{"compound": "MoRu₇", "space_group": "P6̄m2", "method": "DFT (r2SCAN)", "electrical resistivity along the a axis at 300 K [μΩ cm]": 14, "resistivity parallel to c at 300 K [μΩ cm]": 11}
{"compound": "SrCaAl₂Si₂N₆", "space_group": "P1", "system": "300 K", "method": "DFT (r2SCAN)", "percentage ratio of third-order to harmonic forces under classical thermal sampling": 13, "percentage contribution of four-phonon processes to the scattering of heat-carrying phonons": 6, "off-diagonal contribution to lattice thermal conductivity in percent": 3}
{"compound": "BaUO4", "space_group": "Pbcm", "method": "DFT (r2SCAN)", "phonon cutoff frequency [1/cm]": 812, "zone-center wavenumber νLO of the highest longitudinal mode [1/cm]": 812, "mean vibrational frequency [1/cm]": 282, "equivalent Debye temperature for the first phonon frequency moment [K]": 541, "largest phonon band gap [1/cm]": 62, "zero-point energy (ZPE) [meV per atom]": 52.4}
{"compound": "Sr₂LaCoMnO₇", "space_group": "Cm", "method": "r²SCAN+U", "lattice vibrational free energy at 50 K [meV per atom]": 53, "lattice vibrational free energy at 100 K [meV per atom]": 51, "lattice vibrational free energy at 200 K [meV per atom]": 40, "lattice vibrational free energy at 298 K [meV per atom]": 21, "lattice vibrational free energy at 600 K [meV per atom]": -78, "lattice vibrational free energy at 1000 K [meV per atom]": -265}
{"compound": "Ba3PdSn2O9", "space_group": "P-3m1", "system": "at 300 K", "method": "DFT (r2SCAN)", "frequency ω at which the normalized cumulative κL of 100 nm grains reaches 50% [1/cm]": 101, "frequency ω at which the normalized cumulative κL of 100 nm grains reaches 90% [1/cm]": 473}
{"compound": "Bi2OF4", "space_group": "C2/c", "method": "r²SCAN+rVV10", "mean force-constant self-term for Bi [N/m]": 193, "mean force-constant self-term for O [N/m]": 179, "mean force-constant self-term for F [N/m]": 75}
{"compound": "MgGaAlTeSe₃", "space_group": "P1", "method": "r²SCAN+rVV10 and r²SCAN", "remark": "signs depend on the cell's orientation", "d11 coefficient [pC/N]": 1.2, "d12 coefficient [pC/N]": -0.9, "d13 coefficient [pC/N]": 0.2, "d14 coefficient [pC/N]": -3.8, "d15 coefficient [pC/N]": 0.7, "d16 coefficient [pC/N]": -0.2}
{"compound": "V₂O₅ (vanadium(V) oxide)", "space_group": "P2₁/c", "system": "positive charge carriers (holes)", "method": "HSE06 + spin-orbit coupling", "remark": "The holes are so heavy that they may hop rather than move in bands, which the calculation assumes", "thermopower S with 1e+18 carriers/cm³ at 900 K [uV/K]": 868, "thermopower S with 1e+19 carriers/cm³ at 900 K [uV/K]": 670, "thermopower S with 1e+20 carriers/cm³ at 900 K [uV/K]": 472, "thermopower S with 1e+21 carriers/cm³ at 900 K [uV/K]": 273}